r2SCAN+rVV10 predicts that the band of the antisymmetric N-H stretch of weakly hydrogen-bonded NH2 bonded to Si (3 modes per cell) at the reacting site before the step N-H* + SiPh(OMe)3 → N-SiPh(OMe)2* + MeOH on β-Si3N4(0001) with 6.0 NH2 and 6.0 NH per nm² (1.5 nm² cell) has an average length of the stretching bonds of 1.011 Å, a Cartesian interatomic force constant along the bond of 41.8 eV/Å² and a hydrogen-bonded H···N separation of 2.24 Å.
r2SCAN+rVV10 gives the band of the O-H stretch of OH bonded to Hf (the 2nd highest in wavenumber of 3 such; one mode per cell) at the reacting site before the step Hf-O-H* + SiH(NMe2)3 → Hf-O-SiH(NMe2)2* + HNMe2 (earlier: HfCl4 binds at O-H and loses Cl as HCl, then H2O replaces the grafted group's Cl with OH, releasing HCl (three times)) on α-cristobalite SiO₂(101) surface with 4.9 single silanol groups per nm² (1.6 nm² surface cell) an average length of the stretching bonds of 0.959 Å and a Cartesian interatomic force constant along the bond of 51.2 eV/Å².
rev-vdW-DF2 predicts that the band of the antisymmetric C-H stretch of CH3 bonded to Si (6 modes per cell) at the reacting site after the step SiMe3(NMe2) → SiMe3* + NMe2* on bare Rh(111) surface (1.0 nm² surface cell) (remark: the product may have lower forms) has an average length of the stretching bonds of 1.104 Å.
r2SCAN+rVV10 predicts that the band of the symmetric N-H stretch of NH2 bonded to Hf (2 modes per cell) at the reacting site before the step N-H* + N-Hf(NH2)3* → (N)2Hf(NH2)2* + NH3 (earlier: HfCl4 binds at N-H and loses Cl as HCl, then NH3 replaces the grafted group's Cl with NH2, releasing HCl (three times)) on AlN(101̄0) surface with each top-layer Al capped by one NH₂ and each top-layer N by one H (0.9 nm² surface cell) has an average length of the stretching bonds of 1.013 Å and a Cartesian interatomic force constant along the bond of 41.4 eV/Å².
rev-vdW-DF2 predicts that the band of the O-H stretch of OH bonded to two Zn (one mode per cell) at the reacting site after the step O-H* + O-SiH2(NEt2)* → (O)2SiH2* + HNEt2 (earlier: SiH2(NEt2)2 binds at O-H and loses NEt2 as HNEt2) on OH-terminated amorphous InGaZnO₄ (6.9 OH nm⁻²) (1.2 nm² surface cell) (remark: one small patch, and a learned potential made the glass; the product may have lower forms) has an average length of the stretching bonds of 0.975 Å.
r2SCAN+rVV10 gives the band of the P-Si stretch of Si bonded to three C and P (one mode per cell) at the reacting site after the step SiMe3(NMe2) → SiMe3* + NMe2* on bare InP(110) surface (1.5 nm² surface cell) (remark: the product may have lower forms) an average length of the stretching bonds of 2.270 Å and a Cartesian interatomic force constant along the bond of 8.1 eV/Å².
r2SCAN+rVV10 gives the band of the Hf-Cl stretch of Cl bonded to Hf (mixed with the Hf-O stretch of O bonded to Hf and three Zr; one mode per cell) at the reacting site after the step O-H* + O-HfCl3* → (O)2HfCl2* + HCl (earlier: HfCl4 binds at O-H and loses Cl as HCl) on ZrO₂(1̄11) (monoclinic, hydroxylated, 4.5 bridging OH/nm²) (1.3 nm² surface cell) (remark: the product may have lower forms) an average length of the stretching bonds of 2.363 Å and a Cartesian interatomic force constant along the bond of 12.1 eV/Å².
PBEsol predicts that the band of the C-C stretch of CH3 bonded to C (mixed with the N-C stretch of CH3 bonded to N; the 2nd highest in wavenumber of 3 such; 2 modes per cell) at the reacting site after the step Hf(NEtMe)4 → Hf(NEtMe)3* + NEtMe* on Ge(100)-p(2×2) (clean, buckled dimers) (1.3 nm² surface cell) (remark: another conformer than in r2SCAN+rVV10; the product may have lower forms) has an average length of the stretching bonds of 1.519 Å.
r2SCAN+rVV10 predicts that the band of the C-O stretch of O bonded to C and Ir (mixed with the antisymmetric deformation of CH3 bonded to C; C-C stretch of CH bonded to two C; the lower in wavenumber of 2 such; one mode per cell) at the reacting site after the step Si-H* + Ir(acac)3 → Si-Ir(acac)2* + Hacac on H-saturated Si(100)-2×1 (two H per dimer, one on each Si) (1.2 nm² surface cell) (remark: the product may have lower forms) has an average length of the stretching bonds of 1.281 Å, a Cartesian interatomic force constant along the bond of 40.3 eV/Å² and an assigned motion's contribution to the vibrational band of 47 %.
rev-vdW-DF2 predicts that the band of the O-H stretch of OH bonded to two Al (the lower in wavenumber of 2 such; 3 modes per cell) at the reacting site before the step Ru(dmbd)(CO)3 → Ru(dmbd)(CO)2* + CO (dmbd = 2,3-dimethylbutadiene) on hydroxylated α-Al₂O₃(0001) surface with 15.3 bridging OH groups per nm² (1.4 nm² surface cell) has an average length of the stretching bonds of 0.972 Å.
PBEsol predicts that the band of the symmetric W-F stretch of F bonded to Ru and W (one mode per cell) at the reacting site before the step WF5* → WF4* + F* (earlier: WF6 dissociates at its bond to F) on bare Ru(0001) surface (1.0 nm² surface cell) has an average length of the stretching bonds of 1.970 Å.
r2SCAN+rVV10 predicts that the band of the Si-O stretch of OH bonded to Si (mixed with the bend of OH bonded to Si; motion of the slab's own bonds; the higher in wavenumber of 2 such; 2 modes per cell) at the reacting site before the step O-H* + SiMe3(NMe2) → O-SiMe3* + HNMe2 on Si₀.₅Ge₀.₅(100) with every dimer's Si capped by OH and its Ge by H, the OH groups on alternate sides of the row (1.2 nm² surface cell) (remark: one random arrangement of the alloy) has an average length of the stretching bonds of 1.660 Å, a Cartesian interatomic force constant along the bond of 24.4 eV/Å² and an assigned motion's contribution to the vibrational band of 45 %.
rev-vdW-DF2 gives the band of the symmetric Mo-N stretch of N bonded to three Ga and Mo (mixed with the Ga-N stretch of N bonded to three Ga and Mo; one mode per cell) at the reacting site after the step MoO2Cl2 → MoO2Cl* + Cl* on bare GaN(101̄0) surface (1.0 nm² surface cell) (remark: the product may have lower forms) an average length of the stretching bonds of 2.014 Å.
PBEsol gives the band of the symmetric Mo-C stretch of C bonded to two C and two Mo (mixed with the symmetric Mo-C stretch of CH bonded to two C and two Mo; skeletal bend at CH bonded to two C and two Mo; one mode per cell) at the reacting site after the step C5H5* → C5H4* + H* (earlier: Cp is adsorbed alone) on bare Mo(110) surface (1.1 nm² surface cell) (remark: the product may have lower forms) an average length of the stretching bonds of 2.273 Å.
rev-vdW-DF2 gives the band of the antisymmetric N-C stretch of CH3 bonded to N (mixed with the rock of CH3 bonded to N; one mode per cell) at the reacting site after the step SiMe3(NMe2) → SiMe3* + NMe2* on bare Ag(111) (1.2 nm² cell) (remark: the product may have lower forms) an average length of the stretching bonds of 1.461 Å.
PBEsol predicts that the band of the Si-H stretch of SiH bonded to three Ge (one mode per cell) at the reacting site before the step H* + H* → H2(g) (at neighbouring atoms of two dimers in one row (Si-H and Si-H)) on otherwise clean Si0.25Ge0.75(001)-2×1 (2.5 nm² surface cell) has an average length of the stretching bonds of 1.511 Å.
PBEsol gives the band of the Si-O stretch of OH bonded to Si (mixed with the rock of CH3 bonded to Si; 2 modes per cell) at the reacting site after the step O-H* + SiMe3(NMe2) → O-SiMe3* + HNMe2 on (0001) face of 4H-SiC with each surface silicon capped by a single OH group (1.0 nm² surface cell) (remark: an idealized termination; the product may have lower forms) an average length of the stretching bonds of 1.664 Å.
PBEsol gives the band of the Al-C stretch of CH3 bonded to Al (mixed with the skeletal bend at Al bonded to two C and two O; rock of CH3 bonded to Al; one mode per cell) at the reacting site after the step O-H* + AlMe3 → O-AlMe2* + CH4 on hydroxylated m-HfO₂(1̄11) with 2.3 terminal and 2.3 bridging OH groups per nm² (1.3 nm² surface cell) (remark: the product may have lower forms) an average length of the stretching bonds of 1.958 Å.
r2SCAN+rVV10 gives the band of the symmetric Hf-O stretch of O bonded to Hf and two Sn (mixed with the skeletal bend at Sn bonded to six O; one mode per cell) at the reacting site after the step HfCl4 → HfCl3* + Cl* on bare rutile SnO2(110) (1.3 nm² cell) (remark: the product may have lower forms) an average length of the stretching bonds of 2.034 Å, a Cartesian interatomic force constant along the bond of 9.7 eV/Å² and an assigned motion's contribution to the vibrational band of 32 %.